Simulation summary

Calculations on Sr₃Ag (Pm3̄m, #221) with PBEsol (remark: doubtful: the cell and its end members may not have kept one structure) yield a mixing enthalpy (reference states: Sr and Ag, both in space group Fm3̄m) of 64.05 meV per atom.